{"formula": "In2AlP2Sb", "sg": "Cm", "case": "on the lattice of In2AlP2As", "xc": "PBE0", "calculated lowest direct band-gap energy E_dir [eV]": 1.854}
{"formula": "InSbTe3", "sg": "R3m, no. 160", "case": "+3% [1-100]/[0001] shear strain", "xc": "HSE06+D3(BJ)", "calculated lowest direct band-gap energy E_dir [eV]": 0.880}
{"formula": "beta-Si3N4", "sg": "P63/m", "case": "+2% uniaxial strain along [0001], other dimensions held", "xc": "DFT-HSE06", "calculated lowest direct band-gap energy E_dir [eV]": 5.722, "experimental value": "unstrained Si3N4 (c (cubic), Fd-3m): band gap = 4.8 eV"}
{"formula": "wurtzite CdSe", "sg": "P63mc, no. 186", "xc": "WC", "calculated lowest direct band-gap energy E_dir [eV]": 0.512, "experimental value": "band gap = 1.75 eV (298 K)"}